Task: estimate the PW91 result for S₆SnTa₃ in P6₃/mcm ((0001) biaxial strain, ε = -3%).
Answer: density of states within about 0.4 eV of the Fermi level 0.283 states/eV per atom

Q: What does rev-vdW-DF2 give for Re₂S₃Te₅W₂ in Pm?
A: The density of states within about 0.4 eV of the Fermi level is 0.390 states/eV per atom.

Q: What does TPSS give for Nb2C in Pnma (+1.6% uniaxial strain along [010], other dimensions held)?
A: The density of states within about 0.4 eV of the Fermi level is 0.458 states/eV per atom.

Task: estimate the GGA-PBE result for CW₂ in Pbcn.
Answer: density of states within about 0.4 eV of the Fermi level 0.477 states/eV per atom

Q: What does r²SCAN give for δ-MoN in P6₃mc ((0001) biaxial strain, ε = +0.5%)?
A: The density of states within about 0.4 eV of the Fermi level is 0.380 states/eV per atom.

Task: estimate the revTPSS result for C₇Mo₆W in P6̄m2 (at p = 4 GPa).
Answer: density of states within about 0.4 eV of the Fermi level 0.207 states/eV per atom

Task: estimate the LDA (VWN) result for ZrVTa2Ti2C6 in P3m1.
Answer: density of states within about 0.4 eV of the Fermi level 0.316 states/eV per atom

Q: What does WC give for LaMn₃Si₂ in P6/mmm (ferromagnetic (0001) planes stacked antiferromagnetically)?
A: The density of states within about 0.4 eV of the Fermi level is 1.034 states/eV per atom and the largest spin moment on one atom is 1.749 μB.